DFT results

[r²SCAN+rVV10] RuMn3TiP4 (space group No. 11): largest atomic moment = 2.49 μB, magnetisation = 0.00 T, size of the spin polarisation at Fermi level = 0.00 %, lead of parallel spins over the best other order = -20 meV per magnetic atom
[r²SCAN] Ta4Ge (space group No. 5): density = 14.89 g/cm³, energy above competing phases = 115 meV/atom, cohesive energy = 7.29 eV/atom, states at Fermi level = 0.58 per eV per atom
[SCAN] CuPbO2 (space group No. 74): largest atomic moment = 0.59 μB, magnetisation = 0.00 T, lead of parallel spins over the best other order = -73 meV per magnetic atom
[GGA-PBEsol] Re3WZr2 (space group No. 194): shear modulus = 65 GPa, Young's modulus = 180 GPa
[r²SCAN] VCaO3 (space group No. 4): density = 3.05 g/cm³, cohesive energy = 6.04 eV/atom; vs observed: VCaO3 (perovskite type, Pnma): density = 4.291 g/cm³ (X-ray cell volume)
[r²SCAN] TiPt2Ge (space group No. 25): volume = 16.7 Å³ per atom
[r²SCAN] CaSn(CO3)2 (space group P21212): density = 3.07 g/cm³, energy above competing phases = 110 meV/atom, cohesive energy = 5.63 eV/atom
[r²SCAN] CsF3 (space group No. 140): density = 3.80 g/cm³, cohesive energy = 2.39 eV/atom
[r²SCAN] BiSr4O7 (space group No. 4): gain of a spin spiral over the lowest collinear order = 0.0 meV per magnetic atom, angle from collinear of the spiral's nearest spins that turn = 0.00 °, twist of the spin spiral = 0 ° per nm
[r²SCAN] BeY2Si3 (space group No. 191), (11-21) face: surface energy = 1.24 J/m²
[r²SCAN] Ta2Mo2C3 (space group P4/nmm): magnetic moment = 0.00 μB per atom
[r²SCAN] Fe2Co4AlGe (space group R-3m), (0001) surface: work function = 4.76 eV
[r²SCAN+U] TiCu2O4 (space group No. 12): density = 5.18 g/cm³
[r²SCAN+U] CrMnBaO6 (space group No. 1): volume = 14.3 Å³ per atom
[isotropic Eliashberg theory in PBEsol] TiCd2 (space group P6/mmm): superconducting temperature by isotropic Eliashberg theory = 0.3 K
[r²SCAN] Al2AgFe (space group No. 12): magnetic moment = 0.00 μB per atom